DFT results

| Crystal | Case | Functional | Remark | Result |
|---|---|---|---|---|
| bilayer of α-In2Se3 (fourfold side up) on α-In2Se3 (fourfold side down) in AbBcA AcBbA stacking | -1% equibiaxial strain, bottom-up stacking notation, uppercase anions | rev-vdW-DF2 | not checked against measurements; a layer's own planes slip at some shifts, so it may keep its form only by symmetry; sensitive to the choice of valence shells | energy referenced to the AbBcA BaCcB stacking order 103.52 meV per unit cell; d_int (distance between the layers' facing atomic planes) 3.784 Å |
| a bilayer of α-In2Se3-type Ga2Se3 (fourfold side up) on α-In2Se3-type Ga2Se3 (fourfold side down) midway between AbBcA BaCcB and AbBcA CbAaC stacking | sites lettered from the bottom, anions in capitals | HSE06-D3(BJ) on r²SCAN+rVV10 geometries | not checked against measurements; sensitive to the layer spacing, which this method didn't relax | energy referenced to the AbBcA BaCcB stacking order 26.98 meV per unit cell |